DFT results

Crystal & Symmetry & Method & Na NQCC (absolute value) [MHz] & Highest NQR transition frequency for Na [MHz] & EFG V$_{zz}$ (Sc) [×10²¹ V/m²] & (V$_{xx}$ − V$_{yy}$)/V$_{zz}$ at the Sc site & Sc NQCC (absolute value) [MHz] & Highest NQR transition frequency for Sc [MHz] \\
\hline
Br6 K2 Na1 Sc1 & P2$_{1}$/c & r²SCAN+rVV10 & 0.388 & 0.214 & 0.37 & 0.67 & 1.96 & 0.400 \\